Computed values

Zn2CuAs (Fm-3m) / r²SCAN / cell volume per atom: 15 Å^3/atom
MgCu$_5$ (P$\bar{6}$2m) / LDA / average DOS within approximately ±0.2 eV of the Fermi level: 0.290 states/eV per atom
CaMgGe$_3$ (Pmn2$_1$) / LDA / cell volume per atom: 24 Å^3/atom
chalcopyrite ZnSnP2 (I-42d) / B3LYP / computed direct band gap: 1.976 eV; vs experimental value: band gap = 1.66 eV